the gas-phase dissociative ionization e⁻ + GaCl2(OSiMe3) → GaCl2⁺ + OSiMe3 + 2 e⁻ by B2GP-PLYP-D3(BJ)//ωB97X-D3(BJ) (remark: not checked against measurements) → thermochemical threshold energy at 0 K 12.69 eV
zirconium trialuminide (Al3Zr) [I4/mmm], off-center F_Al, the 4d Al site, D023 structure by RPBE + defect scattering theory (remark: not checked against measurements) → residual resistivity in the dilute limit (averaged over directions) 44.6 μΩ cm per at.%
CF2I⁺ → CF2⁺ + I (gas phase) by ωB97M-V//ωB97X-D3(BJ) (remark: not checked against measurements) → dissociation energy at 0 K 4.00 eV
atomic N adsorbed on Ni/Si-terminated NiSi(111) by r2SCAN+rVV10//rev-vdW-DF2 (remark: the same calculation in rev-vdW-DF2 missed its lab check) → formation energy (against NH3(g) and H2(g)) 0.15 eV
HF on fluorinated anatase TiO2(101), 5.2 terminal + 5.2 bridging F per nm², coverage 0.86 per nm², intact by r2SCAN+rVV10 → shortest hydrogen bond (F-H···F, from the adsorbate's H to the acceptor) 1.88 Å, largest change in F-H bond length on adsorption 0.008 Å
Ruddlesden-Popper Sr2TiO4, stress-free, space group I4/mmm, the ideal Ruddlesden-Popper cell's axes a ≤ b by r2SCAN+rVV10 (remark: this method missed its lab check) → soft-mode frequency along a 145 cm-1, soft-mode frequency along b 145 cm-1, soft-mode frequency along c 221 cm-1, soft-mode share of the ionic permittivity along a 0.76, soft-mode share of the ionic permittivity along b 0.76, soft-mode share of the ionic permittivity along c 0.30
(001)Si/Si3N4 structure, Si atom (bonded to 4 N at 1.69 to 1.80 Å; 4.3 Å into the amorphous Si3N4 from the interface) in a stack by HSE06 ΔSCF (remark: atoms' shifts narrowly missed their lab check; one small model of the interface; the frozen core made Si's shifts 12% too large in test molecules; includes this model's interface dipole) → core-level Si 2p binding-energy shift (relative to the mean line inside the Si) 2.97 eV
bond scission of adsorbed CH3NHCH2 that gives CH3NHCH* and H* on nickel (111) by RPBE//rev-vdW-DF2 (remark: not checked against measurements) → reaction energy (each species adsorbed separately) 0.01 eV